formula  system  functional  d_Br-Zn (new bond, product) [Å]
(110)-oriented ZnF2 surface  ligand transfer F* + SiBr4 → Br* + SiFBr3, which hands Br to a top Zn atom (originally bonded to 5 F), 1.65 nm² cell  r2SCAN+rVV10  2.62